We ran r2SCAN with HSE06 band edges on a $\mathrm{Cl_{O}}$ center in monoclinic CaAl$_{2}$O$_{4}$ (monocalcium aluminate) [P2$_{1}$/m] (atomic position 2e: 0.04, 0.25, 0.7) (remark: further charges may be stable) and found that its unpaired electrons (charge +1) is 0.00 and its unpaired electrons (charge 0) is 1.
When a $\mathrm{La_{Ca}}$ center in larnite (dicalcium silicate) (atomic position 4e: 0.02, 0.0, 0.3) is calculated with r2SCAN with HSE06 band edges (remark: further charges may be stable), the unpaired electrons (charge +1) is 0.00 and the unpaired electrons (charge 0) is 1.